Computed values

| crystal | case | method | remark | result |
|---|---|---|---|---|
| amorphous In-Ga-Zn oxide (In:Ga:Zn = 3:1:2) | Ga atom (bonded to 4 O; 2.27 Å from the defect) at interstitial H (charge -1; as a hydroxyl; nearest metals Ga at 2.3 Å, Zn at 2.6 Å, In at 2.7 Å, Ga at 2.8 Å and In at 2.8 Å) | HSE06 on r2SCAN geometries | such values missed their lab check; a learned potential made the glass; it may ionize in a larger cell; metals trap two of the electrons, and in HSE06 such forms are almost never as stable as charge +1; the sign means little, as η is near 1 | ⁷¹Ga quadrupolar coupling constant C_Q 13.5 MHz |
| glassy Ga₂O₃ | Ga atom (bonded to 4 O at 1.84 to 1.93 Å), defect-free, melt-quenched sample 5 | LAK on r2SCAN geometries | such values missed their lab check; a learned potential made the glass | ⁷¹Ga quadrupolar coupling constant C_Q -16.2 MHz |
| a-Ga-Zn-O (cation ratio Ga:Zn = 5:1) | Ga atom (with a share of the trapped electrons; neighbours O at 1.92, 1.92, 2.11 and 2.27 Å; nearest metal Ga at 2.43 Å; 1.69 Å from the defect) at an O vacancy holding one H (charge -1; as H on metal; the missing O was bonded to 3 Ga and 1 Zn; nearest metals Ga at 1.6 Å, Ga at 1.7 Å, Ga at 2.3 Å, Zn at 2.6 Å and Ga at 3.4 Å) | r2SCAN meta-GGA | such values missed their lab check; a learned potential made the glass; metals trap two of the electrons | ⁷¹Ga quadrupolar coupling constant C_Q -27.3 MHz; EFG asymmetry parameter η 0.83 |
| amorphous mixed oxide of indium, gallium and zinc in the atomic proportions 1:1:2 | Ga atom (bonded to 5 O; to 4 O without the defect; 3.46 Å from the defect) at an O vacancy holding one H (charge -1; as H on metal; the missing O was bonded to 1 In, 1 Ga and 2 Zn; nearest metals In at 2.0 Å, Zn at 2.0 Å, Zn at 2.1 Å, Ga at 2.2 Å and Zn at 3.4 Å) | r2SCAN meta-GGA | such values missed their lab check; a learned potential made the glass; metals trap two of the electrons, and in HSE06 such forms are almost never as stable as charge +1 | ⁷¹Ga quadrupolar coupling constant C_Q 13.0 MHz; EFG asymmetry parameter η 0.43 |
| amorphous mixed oxide of indium, gallium and zinc in the atomic proportions 2:1:3 | Ga atom (bonded to 4 O; to 5 O without the defect; 2.72 Å from the defect) at an O vacancy holding one H (charge +1; as H on metal; the missing O was bonded to 2 In and 1 Ga; nearest metals In at 2.1 Å, In at 2.3 Å, Ga at 2.7 Å, Zn at 3.0 Å and Ga at 3.2 Å) | HSE06 on r2SCAN geometries | such values missed their lab check; a learned potential made the glass; includes a lasting rearrangement of the glass | ⁷¹Ga quadrupolar coupling constant C_Q 40.1 MHz |
| a-Ga-Zn-O (cation ratio Ga:Zn = 1:2) | Ga atom (neighbours O at 1.82, 1.82 and 1.91 Å; H at 1.58 Å; nearest metal Zn at 2.59 Å; 1.58 Å from the defect) at an O vacancy holding one H (charge -1; as H on metal; the missing O was bonded to 1 Ga and 3 Zn; nearest metals Zn at 1.7 Å, Ga at 1.9 Å, Zn at 1.9 Å, Zn at 2.0 Å and Zn at 3.5 Å) | r2SCAN meta-GGA | such values missed their lab check; a learned potential made the glass; it may ionize in a larger cell; metals trap two of the electrons, and in HSE06 such forms are almost never as stable as charge +1 | ⁷¹Ga quadrupolar coupling constant C_Q 21.9 MHz; EFG asymmetry parameter η 0.70 |
| amorphous In-Ga oxide (In:Ga = 1:2) | Ga atom (bonded to 4 O; 3.18 Å from the defect) at an O vacancy (charge 0; the missing O was bonded to 1 In and 2 Ga; nearest metals In at 1.6 Å, Ga at 1.7 Å, Ga at 2.4 Å, Ga at 3.2 Å and Ga at 3.7 Å) | r2SCAN meta-GGA | such values missed their lab check; a learned potential made the glass | ⁷¹Ga quadrupolar coupling constant C_Q -10.9 MHz; EFG asymmetry parameter η 0.38 |
| amorphous mixed oxide of indium, gallium and zinc in the atomic proportions 1:2:1 | Ga atom (bonded to 4 O; 2.77 Å from the defect) at interstitial H (charge +1; as a hydroxyl; nearest metals Ga at 2.4 Å, Ga at 2.8 Å, Ga at 2.8 Å, Zn at 2.8 Å and Ga at 2.9 Å) | LAK on r2SCAN geometries | such values missed their lab check; a learned potential made the glass; includes a lasting rearrangement of the glass | ⁷¹Ga quadrupolar coupling constant C_Q -6.3 MHz |